According to DFT-r2SCAN, CaMg₅AlGa (space group No. 15) has an average volume per atom of 23.4 Å³/atom.
At the DFT-r2SCAN level, Cs₂CuAsCl₆ (space group No. 225) shows a Hill-averaged shear modulus GH of 10.97 GPa, an E_VRH of 29.97 GPa, a c11 of 59.79 GPa, a c12 of 18.28 GPa and a c13 of 34.27 GPa.
At the PBEsol+SOC level, Ca₂RuZnO₆ (space group No. 87) shows a magnetization M of 0.20 μ_B/atom.
When MnGa2S4 (α, C2/c) is measured, the density is 3.6 g/cm³ (X-ray density). According to rVV10, MnGa₂S₄ (space group No. 164) (remark: not the ground state) has a ρ_calc of 3.600 g/cm³, a ⟨dNN⟩ of 2.323 Å, a cell length a of 3.740 Å, a c lattice constant of 12.28 Å and an average distance from the Mn site to its 6 nearest neighbors of 2.544 Å.
According to r2SCAN+D3(BJ), LiCdBr3 (space group C2/m) has a ρ_calc of 4.112 g/cm³, a ⟨dNN⟩ of 2.594 Å, a cell length a of 13.38 Å, a lattice constant b of 3.981 Å, a c lattice constant of 10.90 Å and a conventional unit cell angle β of 93.03 deg.
According to DFT-PBEsol, Ti₂Mo₃ (space group No. 12) has a N(E) within ~0.2 eV of EF of 1.037 states/eV per atom.
According to DFT-PBEsol, MgMn2B2 (space group I4/mmm) has a magnetization M of 0.18 μ_B/atom.
According to vdW-DF2, Cr₂Se₃ (space group No. 163) ((0001) in-plane biaxial strain of +3%) has a magnetization M of 1.20 μ_B/atom.